r2SCAN+rVV10//rev-vdW-DF2 predicts that CH3C(CH2)NC(CH2)N(ads) → CH3CCH2(ads) + CH2C(N)N(ads) on mixed-terminated (Ni/Si) NiSi(111) (remark: the same calculation in rev-vdW-DF2 missed its lab check) has an activation barrier from the adsorbed reactant of 1.27 eV.

optB88-vdW//rev-vdW-DF2 gives the reaction Mo(CH2CHCH2)Cp(CO)2* → Mo(CH2CHCH2)Cp(CO)* + CO* on Mo(110) precovered with 1.7 (Cp) per nm² (1.75 nm² cell) (remark: the same calculation in rev-vdW-DF2 missed its lab check on clean surfaces' barriers; an adsorbed state may be short-lived) an activation barrier from the adsorbed reactant of 0.43 eV.

RPBE//rev-vdW-DF2 gives scission of surface-bound Ir(CH2CHCH2)3 into surface-bound Ir(CH2CHCH2)2 and CH2CHCH2 on Ir(111) (remark: only an estimate, as no saddle converged; the reactant is unbound in this method, so this means little) an activation barrier from the adsorbed reactant of 0.98 eV.

rev-vdW-DF2 predicts that CH3N(C)CHCN(CH)CH3* → CH3N(C)CHCN(C)CH3* + H* on Co(0001) (remark: this method missed its lab check) has an activation barrier from the adsorbed reactant of 0.26 eV.

r2SCAN+rVV10//rev-vdW-DF2 gives loss of H from the side group of cyclo[C(C(C)(CH2))CCC(CH3)(O)CHCH]* to the surface, giving cyclo[C(C(C)(CH))CCC(CH3)(O)CHCH]* + H*, on Ru(10-11) (remark: the same calculation in rev-vdW-DF2 missed its lab check) an activation barrier from the adsorbed reactant of 0.75 eV.

optB88-vdW//rev-vdW-DF2 gives AlHI2* → AlHI* + I* on Cu(111) (remark: the same calculation in rev-vdW-DF2 missed its lab check) an activation barrier from the adsorbed reactant of 0.07 eV and an energy of the transition state relative to the gas-phase reactant of -2.09 eV.

r2SCAN+rVV10//rev-vdW-DF2 gives the reaction H2* → 2 H* on Rh(211) (remark: the same calculation in rev-vdW-DF2 missed its lab check; it probably has a faster way to split; the slab's lower magnetic state isn't used) an activation barrier from the adsorbed reactant of 0.00 eV and an energy of the transition state relative to the gas-phase reactant of -0.76 eV.

RPBE//rev-vdW-DF2 predicts that the reaction Mo(NH)Br2* → MoNBr2* + H* on Mo/N-terminated β-Mo2N(001) (remark: a lower path, on which other bonds change too, may exist) has an activation barrier from the adsorbed reactant of 1.28 eV.